Computed values

Q: What does r2SCAN+rVV10 + transition-state theory with a kT/h prefactor give for an N dangling bond bonded to two Si, close to the interface of Si₃N₄ on polar Al₀.₂₅Ga₀.₇₅N faces (3.3 Å into the amorphous Si3N4 from interface 1, the metal face, (0001), of Al0.25Ga0.75N against Si3N4, total charge 0, reaction: N-H + H′2 → N-H′ + HH′) (remark: one path at one site in one model; not checked against measurements)?
A: The log10(k_forward [s⁻¹]), ZPE included, at 125 °C is -10.2, the log10(k_forward [s⁻¹]), ZPE included, at 400 °C is -0.5, the common logarithm of the zero-point-corrected back-reaction rate in s⁻¹ at 125 °C is -10.2 and the common logarithm of the zero-point-corrected back-reaction rate in s⁻¹ at 400 °C is -0.5.